DFT results

Na2HgSnSe4 [I-4, no. 82] | r²SCAN+rVV10 | volume: 30 Å³ per atom
PbDy2O2 [I4/mmm, no. 139] | r²SCAN | volume: 20 Å³ per atom
TaVSi4 [P2, no. 3] | r²SCAN | volume: 14 Å³ per atom
MnPdO4 [P21/c] | r²SCAN | volume: 10 Å³ per atom